BaInCrF6 (P3m1, no. 156), neutral Cr vacancy defect, 54-atom cell
functional: r2SCAN+rVV10
total spin moment per cell: 18 μB
largest on-site spin moment: 2.588 μB

YFeF6 (C2/m, no. 12), (100) surface plane, 7.9 Å film
functional: HISS
magnetic moment: 0.62 μB per atom